| Formula | System | Functional | Energy difference ΔE with respect to the unstrained lattice [meV per atom] | Mean in-plane stress σ<sub>∥</sub> (positive = tensile) [GPa] |
|---|---|---|---|---|
| wurtzite manganese mononitride | +2% biaxial strain in the (0001) plane, other dimensions held | CHGNet 0.3.0 (machine-learned potential) | 4.521 | 3.172 |